{"compound": "regular Ga-O bond near the interface of Al2SiO5 on GaN(0001)", "system": "0.1 Å into the amorphous Al2SiO5 from interface 1, the Ga face, (0001), of GaN against Al2SiO5, total charge 0, reaction: Ga-O + H2 → Ga-H + H-O", "method": "r2SCAN+rVV10", "remark": "one path at one site in one model; the products have a lower arrangement; not checked against measurements", "reverse barrier [eV]": 0.23, "reaction energy (final less initial state) [eV]": 0.99}
{"compound": "orthorhombic Ni-Al compound NiAl3", "space_group": "No. 62", "system": "cementite-type structure, axes c < a < b, in shear on (110) along [001], other stresses relaxed", "method": "PBEsol", "remark": "the same calculation in r2SCAN missed its lab check", "ideal shear strength (first peak of the true stress) [GPa]": 8.28}